First-principles data

hybrid DFT (HSE06) run on triclinic K4MnGa3O12H4 (space group P1, triclinic) finished: calculated minimum direct energy gap = 2.16 eV, calculated fundamental gap including spin–orbit effects = 2.16 eV
DFT (r2SCAN) run on LaGaWO6 (space group P63/m) finished: calculated minimum direct energy gap = 2.84 eV
hybrid DFT (HSE06) run on Ba2Hf7O16 (space group R-3) finished: calculated minimum direct energy gap = 5.93 eV, calculated fundamental gap including spin–orbit effects = 5.71 eV
DFT (r2SCAN) run on monoclinic HfAuNaO3 (space group C2/c, monoclinic) finished: calculated minimum direct energy gap = 2.41 eV
r2SCAN+rVV10 run on rhombohedral In5Tl6AuCs8 (space group R-3c, rhombohedral) finished: calculated minimum direct energy gap = 0.79 eV
hybrid DFT (HSE06) run on K2Na2VMo3O12 (space group Cc) finished: calculated minimum direct energy gap = 1.98 eV
r2SCAN+rVV10 run on tetragonal ErH6B (space group I4/mmm, tetragonal) (remark: 4f levels left out) finished: calculated minimum direct energy gap = 2.38 eV
hybrid DFT (HSE06) run on K4FeTe3 (space group P21/m) finished: calculated minimum direct energy gap = 2.86 eV, theoretical density = 2.97 g cm⁻³
hybrid DFT (HSE06) run on Ruddlesden-Popper ZrBa2O4 finished: calculated minimum direct energy gap = 4.79 eV
r2SCAN+U run on BaNi2SiO6 (space group P21/m) finished: calculated minimum direct energy gap = 0.55 eV
DFT (r2SCAN) run on rhombohedral ordered Ba0.5Ca0.5S (space group R-3m, rhombohedral) finished: calculated minimum direct energy gap = 2.94 eV
hybrid DFT (HSE06) run on Bi2Te2O7 (space group C2/m) finished: calculated minimum direct energy gap = 4.17 eV
r2SCAN+U run on rutile VO2 (space group P42/mnm) finished: calculated minimum direct energy gap = 0.66 eV
r2SCAN+rVV10 run on triclinic TiCuTeO5 (space group P-1, triclinic) finished: calculated minimum direct energy gap = 0.51 eV
r2SCAN+U+rVV10 run on monoclinic IrNiCl5 (space group C2/m, monoclinic) finished: calculated minimum direct energy gap = 1.85 eV
r2SCAN+U run on rhombohedral TiFe2BaO6 (space group R3m, rhombohedral) finished: calculated minimum direct energy gap = 0.47 eV
hybrid DFT (HSE06) run on orthorhombic LiK2CsGe2Si2 (space group Cmcm, orthorhombic) finished: calculated minimum direct energy gap = 1.84 eV, calculated fundamental gap including spin–orbit effects = 1.76 eV
hybrid DFT (HSE06) run on trigonal Fe3CoCs3O8 (space group P3m1, trigonal) finished: calculated minimum direct energy gap = 2.65 eV, theoretical density = 4.12 g cm⁻³, energy relative to the most stable decomposition products = 62 meV atom⁻¹
DFT (r2SCAN) run on zincblende BeS finished: calculated minimum direct energy gap = 6.21 eV
hybrid DFT (HSE06) run on tetragonal GaFeN2 (space group I-42d, tetragonal) finished: calculated minimum direct energy gap = 3.45 eV
r2SCAN+rVV10 run on monoclinic GeWO5 (space group P21/c, monoclinic) finished: calculated minimum direct energy gap = 1.75 eV
hybrid DFT (HSE06) run on monoclinic Cs3SiSe3 (space group C2/m, monoclinic) finished: calculated minimum direct energy gap = 3.32 eV
DFT (r2SCAN) run on SrCuSb2O5 (space group P-1) finished: calculated minimum direct energy gap = 1.79 eV
r2SCAN+U run on orthorhombic W2Y2O7 (space group Imma, orthorhombic) finished: calculated minimum direct energy gap = 1.32 eV
hybrid DFT (HSE06) run on trigonal Mo4Cr2O9 (space group P-3c1, trigonal) finished: calculated minimum direct energy gap = 1.74 eV, theoretical density = 6.63 g cm⁻³
r2SCANh run on GaTi2SbO8 (space group P2/c) finished: calculated minimum direct energy gap = 4.32 eV, calculated fundamental gap including spin–orbit effects = 4.15 eV, theoretical density = 5.55 g cm⁻³, energy relative to the most stable decomposition products = 27 meV atom⁻¹
DFT (r2SCAN) run on Pr2Cd6O8(O2) (space group Cmc21) (remark: 4f levels left out) finished: calculated minimum direct energy gap = 1.25 eV
DFT (r2SCAN) run on tetragonal Ti2SiO6 (space group P42/mcm, tetragonal) finished: calculated minimum direct energy gap = 4.06 eV
r2SCAN+rVV10 run on tetragonal ZrMgBaTe4 (space group I-4, tetragonal) finished: calculated minimum direct energy gap = 1.59 eV
DFT (r2SCAN) run on tetragonal Sr2OTe (space group I-42d, tetragonal) finished: calculated minimum direct energy gap = 2.91 eV
DFT (r2SCAN) run on rhombohedral Cu3LaO6 (space group R-3, rhombohedral) finished: calculated minimum direct energy gap = 0.21 eV
r2SCAN+rVV10 run on triclinic TaAgSb2S6 (space group P-1, triclinic) finished: calculated minimum direct energy gap = 1.15 eV